Simulation summary

Bi$_2$Zn$_2$Ba (I4/mmm), P$_\text{Bi}$, 10% P doping by r2SCAN+D4 -> electronic DOS in a window of about ±0.4 eV centered on the Fermi energy 0.242 states/eV per atom
trigonal ZrLi$_2$F$_6$ by DFT-PBEsol -> theoretical minimum direct band gap 6.948 eV
VMo$_3$S$_5$Se$_3$ (Pm), Va$_\text{Mo}$ (q = 0) (site 1 of 3), 24-atom cell, μ$_i$ = μ$_i$(pure element) by TM (remark: doubtful: it includes the strain energy of another functional's geometry) -> defect formation energy 5.6 eV
Ga$_2$InSb$_3$ (C2), Mg$_\text{In}$, 1/6 substitution by PET-OMat-S (machine-learned potential) (remark: doubtful) -> ΔE$_{sub}$ -0.3 eV
PtMn$_3$S$_8$ (R-3m), Vac$_\text{S}$ (q = 0) (next to 2 Mn and 1 Pt), 24 atoms per supercell by hybrid DFT (HSE06) -> theoretical occupied-unoccupied gap 0.000 eV, net μ$_{spin}$ per cell 18 μ_B, largest local spin magnetic moment μ$_{spin}$ 3.778 μ_B
(001)-oriented GdFeO3-type MnBiO$_3$ surface, thickness t = 10.8 Å by DFT (r2SCAN) -> largest local spin magnetic moment μ$_{spin}$ 3.466 μ_B
Ga$_4$Mn (R-3m), Ta$_\text{Mn}$, 1/6 substitution by optPBE-vdW (remark: doubtful: it includes the strain energy of another functional's geometry) -> ΔE$_{sub}$ 0.6 eV
Ba2NiO4 (I4/mmm) by r2SCAN+rVV10 -> electronic DOS in a window of about ±0.4 eV centered on the Fermi energy 0.892 states/eV per atom